- isolated neutral Ti–Pt diatomic system, lowest electronic state found, unrestricted calculation: scalar-relativistic r2SCAN net number of unpaired electrons at 0.3 Å 4, net number of unpaired electrons at 0.35 Å 0.00, net number of unpaired electrons at 0.4 Å 0.00, net number of unpaired electrons at 0.45 Å 0.00, net number of unpaired electrons at 0.5 Å 4, net number of unpaired electrons at 0.6 Å 4
- an isolated pair of neutral Ru and Ba atoms, lowest electronic state found, spin-unrestricted: scalar-relativistic ωB97M-V (remark: unlike r2SCAN's) net number of unpaired electrons at 0.7 Å 2
- isolated neutral Mn–Br diatomic system, lowest electronic state found, unrestricted calculation: scalar-relativistic LDA (remark: unlike r2SCAN's) net number of unpaired electrons at 0.25 Å 0.00, net number of unpaired electrons at 0.4 Å 0.00, net number of unpaired electrons at 0.7 Å 0.00, net number of unpaired electrons at 2 Å 4
- an isolated pair of neutral Xe and Os atoms, lowest electronic state found, spin-unrestricted: scalar-relativistic LDA (remark: unlike r2SCAN's) net number of unpaired electrons at 2.2 Å 2, net number of unpaired electrons at 2.4 Å 2
- isolated neutral Y–Tc diatomic system, lowest electronic state found, unrestricted calculation: scalar-relativistic r2SCAN (remark: spin-contaminated, so the true ground state's may differ) net number of unpaired electrons at 0.4 Å 0.00, net number of unpaired electrons at 0.45 Å 0.00, net number of unpaired electrons at 0.5 Å 0.00
- isolated neutral Ag–Bi diatomic system, lowest electronic state found, unrestricted calculation: scalar-relativistic Hartree-Fock (remark: unlike r2SCAN's) net number of unpaired electrons at 0.6 Å 4, net number of unpaired electrons at 1.2 Å 2
- isolated neutral Sr–Cs diatomic system, lowest electronic state found, unrestricted calculation: scalar-relativistic CCSD(T) (remark: unlike r2SCAN's) net number of unpaired electrons at 1.5 Å 1
- isolated neutral V–La diatomic system, lowest electronic state found, unrestricted calculation: scalar-relativistic LDA (remark: unlike r2SCAN's) net number of unpaired electrons at 1.3 Å 2, net number of unpaired electrons at 1.4 Å 2, net number of unpaired electrons at 1.5 Å 2, net number of unpaired electrons at 1.6 Å 2, net number of unpaired electrons at 1.8 Å 2
- an isolated pair of neutral Rb and Re atoms, lowest electronic state found, spin-unrestricted: scalar-relativistic r2SCAN net number of unpaired electrons at 0.35 Å 2, net number of unpaired electrons at 0.4 Å 0.00, net number of unpaired electrons at 0.45 Å 0.00, net number of unpaired electrons at 0.5 Å 0.00, net number of unpaired electrons at 0.6 Å 0.00, net number of unpaired electrons at 0.7 Å 0.00
- an isolated pair of neutral F and Ba atoms, lowest electronic state found, spin-unrestricted: scalar-relativistic r2SCAN net number of unpaired electrons at 1.1 Å 1, net number of unpaired electrons at 1.2 Å 1, net number of unpaired electrons at 1.3 Å 1, net number of unpaired electrons at 1.4 Å 1, net number of unpaired electrons at 1.5 Å 1, net number of unpaired electrons at 1.6 Å 1
- isolated neutral Rb–Zr diatomic system, lowest electronic state found, unrestricted calculation: scalar-relativistic r2SCAN net number of unpaired electrons at 0.3 Å 3, net number of unpaired electrons at 0.35 Å 1, net number of unpaired electrons at 0.4 Å 1, net number of unpaired electrons at 0.45 Å 1, net number of unpaired electrons at 0.5 Å 3, net number of unpaired electrons at 0.6 Å 3
- isolated neutral Pd–Tl diatomic system, lowest electronic state found, unrestricted calculation: scalar-relativistic Hartree-Fock (remark: unlike r2SCAN's) net number of unpaired electrons at 0.5 Å 3, net number of unpaired electrons at 1.3 Å 3